DFT results

formula; theory; result
P213 PtAl(111) on Pnma Tl2BeF4(100); r2SCAN+rVV10; "shortest film–substrate distance 1.76 Å; interfacial dipole 0.85 eV"
trigonal HfS2 (0001)/β-TeO3 (0001); r2SCAN+rVV10; "work per unit area to separate the interface into two free surfaces 1.14 J m-2; shortest film–substrate distance 1.51 Å; interfacial dipole -0.33 eV"
junction between InP and Al0.5Ga0.5P0.25Sb0.75, pseudomorphic on InP(001); HSE06 with spin–orbit coupling; "conduction band offset E_c(Al0.5Ga0.5P0.25Sb0.75) − E_c(InP) 0.659 eV; valence band offset E_v(InP) − E_v(Al0.5Ga0.5P0.25Sb0.75) -0.791 eV; calculated E_g(InP) 1.384 eV; calculated E_g(Al0.5Ga0.5P0.25Sb0.75) 1.252 eV"
RuB2 on diamond(001); r²SCAN; interfacial energy σ 4.42 J m-2